DFT results

Task: estimate the HSE06 result for CS₂ [#136] (at 3 GPa).
Answer: calculated band gap 2.87 eV

Task: estimate the PBEsol result for Ca₃PSb [#59] (using the Sr₃PSb cell parameters).
Answer: calculated band gap 0.86 eV